Computed values

- BaCa₂Sn₃O₉ (space group No. 123): rigid-ion Morse (force field) (remark: without LO-TO splitting) ω_max(Γ) 797 cm⁻¹
- CoNi₃ (space group No. 65): GGA-PBEsol cell volume per atom 10 Å3/atom
- LaYAl₂O₆ (space group No. 155): GGA-PBEsol enthalpy of formation -3.4 eV atom⁻¹
- 3C-aluminium nitride, ε_biax = +2% in the (111) plane: vdW-DF-C09 lowest zone-center optical phonon frequency (negative if imaginary) 614.9 cm⁻¹
- Sc₅AlN₆ (space group No. 187): PET-OMAD-S (machine-learned potential) lowest zone-center optical phonon frequency (negative if imaginary) 138.4 cm⁻¹
- Al4TeSSe2, sheet: PBE+D3(BJ) (remark: doubtful) E_vac − E_CBM 3.7 eV
- CsN₂ (space group No. 139): LDA (remark: without LO-TO splitting) ω_max(Γ) 1952 cm⁻¹
- CdAlS₂F (space group No. 123): GGA-PBEsol cell volume per atom 16 Å3/atom
- VNbO₄ (space group No. 109): PET-OMat-S (machine-learned potential) Hill-averaged shear modulus G_H 76.87 GPa, E_Hill 203.7 GPa, elastic stiffness constant C11 405.2 GPa, elastic stiffness constant C12 28.50 GPa, elastic stiffness constant C13 133.8 GPa, elastic stiffness constant C33 346.1 GPa
- WO3 (space group Pm-3m), +1% biaxial strain in the (001) plane, other dimensions held: GGA-PBE (remark: doubtful) m_h* (harmonic average over directions) 1.786 m0
- Mn₆GaBi (space group No. 187), uniaxial strain ε = -0.8% along [0001]: GGA-PBE unit-cell parameter a 5.431 Å, unit cell dimension c 4.240 Å, density 9.327 g/cm^3, average nearest-neighbor distance ⟨d_NN⟩ 2.528 Å, shortest Mn–X distance (X in the first shell) 2.379 Å, longest Mn–X distance (X = first-shell neighbor) 3.052 Å
- ordered BiSbSe₁.₅Te₁.₅ (space group No. 160), ε_biax = -2% in the (0001) plane: PBE+D3(BJ) strain-induced change in total energy 6.015 meV/atom, mean in-plane stress σ_∥ (positive = tensile) -1.645 GPa